- clean (0001) surface of ruthenium, reaction SiMe2(tBu)(NMe2) → SiMe2(tBu)* + NMe2* (SiMe2(tBu)(NMe2) = (tert-butyl)(dimethylamino)dimethylsilane), slab cell with a surface area of 1.01 nm²: r²SCAN+rVV10 (remark: crowded by its periodic images) QTAIM charge of the reacting Ru atom at the transition state 0.17 e, QTAIM charge of the reacting Si atom at the transition state 2.38 e, QTAIM charge of the reacting N atom at the transition state -1.23 e